Computed values

PBEsol predicts that BaSrO2 (P4/mmm) has a formation energy of -2.66 eV/atom.

optB88-vdW gives Al1 Cd2 (P-62m, no. 189) a formation energy of 0.12 eV/atom.

r²SCAN+SOC gives Al9 Hf1 Nb1 Ta1 (Fmm2, no. 42) a formation energy of -0.42 eV/atom.

MACE-MPA-0 (machine-learned potential) predicts that Bi2 Mg1 S6 (C2/m, no. 12) has a formation energy of -0.36 eV/atom.

r²SCAN+SOC predicts that Ru2 Ta1 (I4/mmm, no. 139) (remark: doubtful: it includes the strain energy of another functional's geometry) has a formation energy of -0.09 eV/atom.

SCAN predicts that La3As2Bi (P-3m1) has a formation energy of -1.59 eV/atom.

r²SCAN+SOC gives As1 Br3 I2 Sn4 (C2/m, no. 12) (remark: doubtful: it includes the strain energy of another functional's geometry) a formation energy of -0.58 eV/atom.

r2SCAN gives YZrPSe (R3m) a formation energy of -1.75 eV/atom.

optB86b-vdW gives Ga1 Ir1 Rh1 Zn1 (F-43m, no. 216) a formation energy of -0.48 eV/atom.

r2SCAN predicts that Cl1 F7 Mg4 (Pm, no. 6) has a formation energy of -3.49 eV/atom.

AM05 gives V6Mo3Mn2Cr (Cmmm) (remark: doubtful: it includes the strain energy of another functional's geometry) a formation energy of -0.14 eV/atom.

PBEsol predicts that Fe5 Sn1 (Cmmm, no. 65) has a formation energy of 0.10 eV/atom.

LAK predicts that As1 Lu1 O1 Zn1 (P4/nmm, no. 129) (remark: doubtful: it includes the strain energy of another functional's geometry) has a formation energy of -1.92 eV/atom.

optB86b-vdW predicts that ordered Ta0.5Nb0.5C (R3m, no. 160) has a formation energy of -0.62 eV/atom.

r2SCAN predicts that ZnCdTe2 (Pmc21) has a formation energy of -0.55 eV/atom.

PET-OMat-S (machine-learned potential) gives Hg3Zn2Te5 (I-4m2) a formation energy of -0.27 eV/atom.

WC gives Li2 O3 Zr1 (Cmmm, no. 65) a formation energy of -2.89 eV/atom. When Li2 O3 Zr1 (C2/c) is measured, the formation enthalpy is -1760.2 kJ/mol (298.15 K).

SevenNet-0 (machine-learned potential) predicts that B2 Nb3 (P4/mbm, no. 127) has a formation energy of -0.65 eV/atom.

r2SCAN predicts that Cd1 Na1 P1 (P-6m2, no. 187) has a formation energy of -0.33 eV/atom.

r2SCAN predicts that La1 N1 Ru2 Si2 (I4/mmm, no. 139) has a formation energy of -1.03 eV/atom.

r2SCAN gives Ag1 Cd2 Sn1 (F-43m, no. 216) a formation energy of 0.17 eV/atom.

r²SCAN-L gives C1 Lu3 Mg1 (Pm-3m, no. 221) a formation energy of -0.32 eV/atom.

TPSS predicts that Be1 N2 O1 Sr3 (P4/mmm, no. 123) (remark: doubtful: it includes the strain energy of another functional's geometry) has a formation energy of -1.40 eV/atom.

optB88-vdW gives KAgC2 (P4/mmm) a formation energy of 0.23 eV/atom.

PET-MAD-S 1.6 (machine-learned potential) gives CsKLi2Se2 (P4mm) a formation energy of -1.39 eV/atom.

r²SCAN+rVV10 predicts that Pt1 S3 Te1 Zr1 (P3m1, no. 156) has a formation energy of -0.95 eV/atom.

BEEF-vdW gives Ge4 Nb1 V1 (C2/m, no. 12) a formation energy of -0.14 eV/atom.

r2SCAN predicts that Ge2 In1 O7 Sc1 (C2, no. 5) has a formation energy of -2.30 eV/atom.

PBEsol gives Ba1 Ga2 Si2 (P-3m1, no. 164) a formation energy of -0.25 eV/atom.

PBEsol gives Mg1 P2 Si1 (Cm, no. 8) a formation energy of -0.35 eV/atom.

PBEsol predicts that Ag1 As1 Na2 O4 (I-4, no. 82) has a formation energy of -1.32 eV/atom.

PET-OMAD-S (machine-learned potential) gives C1 N4 Zr2 (P-3m1, no. 164) a formation energy of -1.22 eV/atom.